Calculated properties

Sb at an Ru site in a-Ru72B28 (sample mean, one value per site) was studied in PBEsol on r2SCAN geometries (remark: the same calculation in r2SCAN missed its lab check; a learned potential made the glass; some hops differ from the host atom's; only 1 site gave a value; sites were chosen for an easy hop of the host's atom), where its excess activation energy of vacancy-mediated hopping over Ru's own (hop barrier difference less vacancy binding) equals -1.54 eV.